Crystal, Space group, Case, Theory, Remark, Result
monoclinic Y₇Al₈ThO₂₄, "Pm, #6", -, DFT (r2SCAN), -, volume per atom 10.3 Å^3/atom
RbZr4Cl5, P21/m, -, r2SCAN+rVV10, -, mass density 4.17 g/cm3; E_compound − E_competing phases 40 meV atom⁻¹; crystal binding energy relative to isolated atoms 4.82 eV/atom; electronic density of states at the Fermi level N(EF) 0.13 per eV per atom
Ir19Al17Si25, Imm2, neutral Ir vacancy, DFT (r2SCAN), -, net moment change per monovacancy (ΔM_vac) 0.00 μB
tetragonal SrPbW₂O₈, "I-4, #82", -, DFT (r2SCAN), -, volume per atom 14.9 Å^3/atom
trigonal KZr₂BO₂, "P-3m1, #164", -, DFT (r2SCAN), -, volume per atom 14.6 Å^3/atom
monoclinic ThCN, "C2/m, #12", "neutral Vac_N center, under nitrogen-rich conditions", DFT (r2SCAN), -, energy of formation 3.53 eV
cubic Co₃Al, "Pm-3m, #221", -, DFT (r2SCAN), -, mass density 7.35 g/cm3; E_compound − E_competing phases 102 meV atom⁻¹; crystal binding energy relative to isolated atoms 4.59 eV/atom; electronic density of states at the Fermi level N(EF) 0.55 per eV per atom
Li2HfO3, C2/c, -, hybrid DFT (HSE06), -, theoretical band gap Eg 6.02 eV
K3SbO3, P213, -, r2SCAN+rVV10, -, self-trapped hole (STH) binding energy 0.68 eV; ε_STH − ε_VBM 1.51 eV
monoclinic Cs₄Pr₆OsI₁₃, "C2/m, #12", -, r2SCAN+rVV10, 4f moments left out; the magnetic order is undecided, magnetization M 0.04 μB per atom
Mg9CdZn10O20, Pm, -, "r2SCAN+rVV10, averaged at 300 K", -, ⟨mh*⟩ 4.14 m₀
rhombohedral Sc₂TiC₂Bi₂, "R-3m, #166", -, r2SCAN+D4, -, magnetization M 0.00 μB per atom